Simulation summary

Formula & Space group & System & Theory & Electronic density of states near the Fermi level (within about 0.4 eV) [states/eV per atom] \\
\hline
Hf2ZrCN2 & P3m1 & Cl substituting for C, 1 in 4 & PBEsol & 0.290 \\
tetragonal BiMg₂SbN₄ & No. 119 & - & revPBE & 0.210 \\
monoclinic ordered Hf₀.₅Zr₀.₅Nb₂CN₂ & No. 12 & - & WC & 0.372 \\
hexagonal molybdenum mononitride & No. 194 & neutral N vacancy, 32-atom cell & PBE & 0.437 \\